According to r²SCAN, a Zn atom (with a share of the trapped electrons; neighbours O at 1.92 and 1.93 Å; nearest metal In at 2.51 Å; 4.99 Å from the defect) at interstitial H (charge -1; as a hydroxyl; nearest metals Ga at 2.4 Å, In at 2.5 Å, Zn at 2.7 Å, In at 2.9 Å and In at 3.0 Å) in amorphous InGaZnO4 of low density (4.75 g/cm³) (remark: such values missed their lab check; a learned potential made the glass; metals trap two of the electrons, and in HSE06 such forms are almost never as stable as charge +1) has a ⁶⁷Zn NMR quadrupolar coupling parameter C_Q of 42.3 MHz and an EFG asymmetry parameter η of 0.08.